| formula | system | theory | remark | molecular E_ads, negative for exothermic adsorption [eV] |
|---|---|---|---|---|
| a-Si₃N₄ slab terminated by NH₂ (4.3 nm⁻²) and NH (4.3 nm⁻²) | SnCl4 adsorbed, 1.16 nm² supercell | r²SCAN+rVV10 | not checked against measurements; one patch of a glass that a learned potential made; the slab has a lower form | -1.61 |